LAK on r2SCAN+rVV10 geometries gives 2H-MoSe2 (P63/mmc) with Ta on 4.17% of the Mo sites (6.7×10²⁰ cm⁻³) (bulk layered crystal, periodic array of neutral dopants, at the undoped r2SCAN+rVV10 lattice, no spin-orbit coupling) (remark: not checked against measurements; the sampled k-points may miss some valleys) a Fermi energy measured down from the top of the valence band in the dopant-free host with as many holes and a uniform neutralizing background of 0.293 eV.

PBEsol ΔSCF on r2SCAN+rVV10 geometries predicts that a Br atom (bonded to Hf; one of 4 alike) of intact adsorbed HfBr4 on dried a-SiO2 slab with a free OH coverage of 1.4 nm⁻² and strained Si exposed at the surface (coverage = 0.69/nm2) (remark: its lab check passed, but had no case like this; one small patch, and a learned potential made the glass; the surface is metastable, as it has a lower form; at best metastable, as a reacted form is lower) has a Br 3d5/2 binding energy (referenced to the vacuum level of the adsorbate-free surface, calibrated to one measured line) of 75.11 eV.

r2SCAN+rVV10//rev-vdW-DF2 gives the loss of one Br atom from adsorbed CH3Br to the Al/Sc-terminated Al3Sc(111) surface, leaving CH3* and Br* (remark: not checked against measurements) a reaction energy relative to isolated adsorbed species, without coadsorbate interactions of -1.82 eV.

harmonic transition-state theory on optB88-vdW//rev-vdW-DF2 gives the Langmuir–Hinshelwood step Ti(CH3CH(CH2)CH3)Br3(ad) + H(ad) → TiBr3(ad) + CH3CH(CH3)CH3(ad) on Al3Ti(110) with Al termination (remark: the same calculation in rev-vdW-DF2 missed its lab check on barriers; the program warned about an electronic state) a log10 of the reverse rate coefficient in s⁻¹ per surface site at 300 °C, for unit coverages of the reacting species of 1.4.

r2SCAN+rVV10 gives Ir_4 on single-layer WS2 (most favorable adsorption geometry found, cluster unreacted with the surface) (remark: this method missed its lab check) an E_b = [n E_adatom/slab − E_cluster/slab − (n − 1) E_slab]/n of 1.46 eV, an E_(N−1) + E_1 − E_N (adsorbed clusters and isolated adatom) of 2.35 eV, an energy per atom relative to the bulk metal of 3.32 eV and an E_b = (E_slab + n E_atom − E_cluster/slab)/n of 4.26 eV.

r²SCAN predicts that Si on Rh's site paired with one Rh vacancy in RhSi (space group Pnma) (remark: this method missed its lab check on diffusion in compounds; a lower path may exist) has an E_m (∥ a) of 2.81 eV, a diffusion activation energy Q along the a axis, defect formation plus migration, stoichiometric composition at 300 °C of 7.41 eV, an E_m (∥ a) from the lowest metastable minimum on the path of 2.72 eV, a migration barrier along b of 2.68 eV, an E_f + E_m for diffusion along [010], stoichiometric crystal at 300 °C of 7.28 eV and an E_m (∥ b) from the lowest metastable minimum on the path of 2.60 eV.

r²SCAN gives P at the coincidence-site-lattice interface Cu(111)/bcc Ta(110) (substituting on the most compressed Cu site, one solute atom per 0.78 nm², matched at 14:10 surface cells, rotated by 10.2°, Ta strained by 3.1% and -2.7%) (remark: not checked against measurements; an idealized interface, with no sites tried inside the Ta) an E_seg vs. substitutional solute in bulk Cu (E_seg < 0: segregation favored) of -0.09 eV.

GGA-PBEsol predicts that Mo-doped Cu Σ5 (210)[001] symmetric tilt grain boundary (fcc) (1 solute atom per 0.86 nm²) (remark: the same calculation in r2SCAN missed its lab check) has an impurity segregation energy from substitutional solution in bulk copper, energetically most favourable site (negative if bound) of -0.36 eV.

r²SCAN gives O_i in amorphous Ga2O3 (at a site where it rests at charge 0 as a peroxide ion, with O bonded to Ga at 2.14 Å, Ga at 2.16 Å, and O bonded to Ga at 1.84 Å) (remark: a learned potential made the glass; not checked against measurements, and a related check on crystals missed; the RPA puts such levels lower in energy; one site in one model) a (0/2-) thermodynamic transition level below the conduction band edge of 1.46 eV.

PBEsol on rescaled r2SCAN geometries gives an unsupported nanowire of diameter 1.18 nm with its axis along [111], made of PtAl (space group P2_13, no. 198) (wire stoichiometry Al32Pt32, 64 atoms in the 1D unit cell) (remark: this method missed its lab check on elements' work functions) a Φ of 4.69 eV.

harmonic transition-state theory on RPBE//rev-vdW-DF2 predicts that the reaction CH3C(O)CC(CH2)O* → CH3C(O)CC(CH)O* + H* on Ir(211) has a log10(k_1/s⁻¹), forward step, T = 200 °C of 5.5, a log10(k_1/s⁻¹), forward step, T = 300 °C of 6.8, a log10(k_1/s⁻¹), forward step, T = 400 °C of 7.7 and a log10 of the reverse rate coefficient in s⁻¹ per surface site at 300 °C, for unit coverages of the reacting species of 4.9.

rev-vdW-DF2//r2SCAN+rVV10 predicts that the reaction Zr(py)* + 4 F* → Zr vacancy + ZrF4(py)(g) (py = pyridine) at a top Zr atom (originally bonded to 6 F) on β-ZrF4 (-111) surface (1.80 nm² surface cell) (remark: not checked against measurements; a state may be metastable) has an energy cost of releasing the etch product from the surface into the gas phase of 2.14 eV.

a collision-limit estimate on r2SCAN-D4//PBE0-D3(BJ) predicts that the gas-phase reaction YCp2F → YCp2 + F (remark: not checked against measurements) has a log10 of an upper bound on the high-pressure rate constant in s⁻¹ at 200 °C of -56.2, a log10 of an upper bound on the high-pressure rate constant in s⁻¹ at 300 °C of -43.5 and a log10 of an upper bound on the high-pressure rate constant in s⁻¹ at 400 °C of -34.6.

r2SCAN-D4//ωB97X-D3(BJ) gives the gas-phase silylation Ru(acac)2(CO)2 + Si2H6 → Ru(SiH3)(acac)(CO)2 + SiH3OC(CH3)(CHC(CH3)(O)) (acac: acetylacetonate) (remark: not checked against measurements; part of the path wasn't followed, so the barrier may be higher; a far lower saddle may exist) a singlet TS enthalpy relative to isolated reactants (T = 298 K) of 138.6 kJ mol⁻¹.

GGA-PBEsol predicts that off-center O on Pd's site in Pd2Al3 (space group P-3m1) (remark: not checked against measurements) has a relative formation energy of O (most stable site = 0) under extreme Pd-rich conditions, at which a native defect forms at no energy cost of 0.00 eV, a relative formation energy of O (most stable site = 0) under extreme Al-rich conditions, at which a native defect forms at no energy cost of 0.00 eV and a relative formation energy of O (most stable site = 0) at chemical potentials midway between the two limits of 0.00 eV.

rev-vdW-DF2 predicts that the reaction SiBrI2* → SiI2* + Br* on Si-terminated tetragonal WSi2(112) (remark: this method missed its lab check; the saddle has no imaginary mode on a rigid slab) has an intrinsic activation energy of the surface step, from the adsorbed reactant of 0.09 eV.

r2SCAN + Boltzmann transport with a constant mean free path gives Ru3Al2B2 (space group Cmmm, no. 65) (geometry optimized at the r²SCAN level, axis convention c < a < b) (remark: this method missed its lab check; the bands' parts of the mean Hall coefficient nearly cancel, so unequal scattering could change even its sign) an ordinary R_H (B ∥ a, B → 0, 295 K) of 0.487 ×10⁻¹⁰ m³/C, a normal Hall coefficient at 295 K (low field along b, negative for n-type conduction) of 0.945 ×10⁻¹⁰ m³/C, a normal Hall coefficient at 295 K in a weak magnetic field parallel to c (negative for n-type conduction) of 0.023 ×10⁻¹⁰ m³/C and an ordinary Hall coefficient R_0 in the weak-field limit at 295 K, averaged over directions (negative for electron-like carriers) of 0.485 ×10⁻¹⁰ m³/C.

r²SCAN predicts that the 13 O atoms (those within 4 Å of the defect) at interstitial H (charge -1; as H on metal; nearest metals In at 1.8 Å, Zn at 2.7 Å, Zn at 2.7 Å, Ga at 2.9 Å and Ga at 3.3 Å) in a-InGaZnO4 at a low density of 5.24 g/cm³ (remark: not checked against measurements; a learned potential made the glass; usually not the lowest form at this charge; without the cell's charged background, about 0.2 eV higher per unit of positive charge) has an average initial-state O 1s core-level binding energy shift relative to the same atoms in the defect-free structure of -0.22 eV.

RPBE on rescaled r2SCAN geometries predicts that an unsupported (010) film with a thickness of 1.09 nm, made of titanium monosilicide (space group Pnma, no. 62) (6 atomic layers thick, [100] transport direction, T = 300 K) (remark: not checked against measurements) has a width-normalized ballistic conductance of 3.45 G₀/nm, a ballistic conductance per unit area of 0.243 ×10¹⁵ S/m², a ballistic conductance per unit area relative to bulk of 1.00 and a σ/σ_bulk (same constant τ) of 0.471.

LDA gives wurtzite BeO doped with 25% Mg on the cation sites (σ = 0, single SQS configuration, Be36Mg12O48) (remark: not checked against measurements) a lattice constant a of 2.820 Å and a cell length c of 4.469 Å.

HSE06 on r2SCAN geometries gives an O atom (bonded to 1 In and 3 Zn; 2.83 Å from the defect) at an O vacancy (charge +2; the missing O was bonded to 4 Zn; nearest metals Zn at 1.7 Å, Zn at 2.1 Å, Zn at 2.9 Å, Zn at 2.9 Å and Zn at 3.0 Å) in amorphous indium zinc oxide with an atomic In:Zn ratio of 1:5 (remark: such values missed their lab check; a learned potential made the glass) a ¹⁷O C_Q of 4.14 MHz.

ωB97M-V/SMD//B3LYP-D4 with no outer waters predicts that [Ir(OH)2(H2O)4]+ in aqueous media (octahedral, S = 0) has a Wiberg bond order of the Ir–hydroxide bond of 0.56, a minimum iridium–water Wiberg bond index of 0.27 and a largest Wiberg index between iridium and any aqua ligand of 0.37.

r²SCAN predicts that an interstitial B atom (B_i) in 4H-silicon carbide (4H polytype, charge +1, C3v symmetry, local vibrational mode: the 2nd highest of 2, mostly of atoms other than the defect's B, in a phonon gap) has a fraction of the mode's kinetic energy on a C atom 1.74 Å from the defect's B atom (largest fraction among 3 such atoms) of 0.28, a mode KE fraction on one C at 1.74 Å from defect B (2nd highest of 3 values) of 0.26, a mode KE fraction on one C at 1.74 Å from defect B (3rd highest of 3 values) of 0.26, a fraction of the mode's kinetic energy on a Si atom 2.21 Å from the defect's B atom (largest fraction among 3 such atoms) of 0.03, a mode KE fraction on one Si at 2.21 Å from defect B (2nd highest of 3 values) of 0.03 and a mode KE fraction on one Si at 2.21 Å from defect B (3rd highest of 3 values) of 0.03.

CCSD(T)//ωB97X-D3(BJ) gives the gas-phase dissociation B(SH) → B + SH (remark: not checked against measurements) a bond dissociation energy at 0 K of 4.07 eV.

DD-PBE0 on r2SCAN+rVV10 geometries gives TiO2 in its anatase form ((112)-oriented film under +1% biaxial strain, space group C2/c) (remark: not checked against measurements) a theoretical electronic band gap of 3.48 eV.

r2SCAN+rVV10 gives a Pbcn Hf0.5Zr0.5O2 (001) slab in vacuum (6 cation layers) (1 H2O adsorbed on each side of the slab per 28 Å² cell, Hf and Zr on alternating planes, indexed to a 5.0 × 5.7 × 5.2 Å bulk cell) (remark: not checked against measurements) an avg. cation Bader charge, cation layer no. 1 from surface, avg. of both faces of 2.66 e, an avg. cation Bader charge, cation layer no. 2 from surface, avg. of both faces of 2.67 e and an avg. cation Bader charge, cation layer no. 3 from surface, avg. of both faces of 2.68 e.

HSE06+rVV10 on r2SCAN+rVV10 geometries gives one Ti atom on suspended single-layer 1H-MoSe2 containing one Mo vacancy (landing site, 80 atoms in the sheet supercell) a highest occupied molecular orbital (HOMO) energy with respect to the vacuum on the atom's side of the sheet of -5.75 eV and an energy of the lowest unoccupied state referenced to the atom-side vacuum level of -5.05 eV.

r²SCAN gives HfO2:Sr (3.12 cat%) in the monoclinic P21/c phase with compensating V_O on 1.56% of sites (polar-phase (111) in-plane lattice, ε_∥ = +1%, this phase in its lowest-energy epitaxial orientation, single quasirandom Hf31SrO63 supercell) (remark: not checked against measurements) a ΔE vs. polar Pca21 film of 27.6 meV per formula unit.

LDA on r2SCAN+rVV10 geometries predicts that Sr in place of Hf paired with a vacancy of O at the 180° domain wall on (010) in polar orthorhombic (Pca21) Hf0.5Zr0.5O2 (with the tetragonal pattern kept and the polar layers in register, cations ordered in planes that alternate along c, charge 0, defect at (0, 0, 0) and (0.25, -0.25, 0.25) of the non-polar parent's cell, 3-fold O site, one defect per 53 Å² of wall) (remark: not checked against measurements; the defect partly reverses its neighbours; the defect changes its form as the wall passes; a layer can be half reversed, so the wall's places are only nominal; the wall slides freely from some places; a lower form on the path isn't counted) has a trapping energy of the defect at the domain wall, positive if attractive of 0.433 eV.

rev-vdW-DF2//r2SCAN+rVV10 predicts that (ethylcyclopentadienyl)(pyrrolyl)ruthenium adsorbed on a full inhibitor layer of (dimethylamino)trimethylsilane (bound by SiMe3(NMe2) → SiC5H14N* + ½ H2; 1.9 per nm²) on bare Ru(0001) slab (1.57 nm² supercell) (remark: not checked against measurements) has an energy change on adsorption of the intact molecule (negative if bound) of -0.59 eV.

GGA-PBEsol gives rutile TiO2 with 1 Ti replaced by Si in a supercell of 8 formula units (fully strained epitaxial (101) film on SnO2, P1 phase, ideal rutile axes, monodomain, T = 0 K, fixed strain) (remark: the same calculation in r2SCAN+rVV10 missed its lab check; the cell is polar, so this may be a frozen ferroelectric's response; r2SCAN+rVV10 missed a lab check of how strain shifts anatase's soft mode; undoped rutile TiO2 comes out much too soft) an induced out-of-plane polarisation at a field of 1 MV/cm, in the softer sense of 4.47 μC/cm2 and a dielectric energy storage density under 1 MV/cm perpendicular to the film for the softer field sign of 2.23 J/cm³.

r²SCAN gives an extra Mg atom in amorphous SiOₓ with x = 1.5 (charge +1, Fermi level at mid-gap, mean over cells' lowest sites) (remark: not checked against measurements; the glass is a bond-switching model; the glass settled further in some cells) a formation energy with μ_Mg = E(bulk Mg) of 1.21 eV and an E_sol (ref. free Mg atom) of -0.50 eV.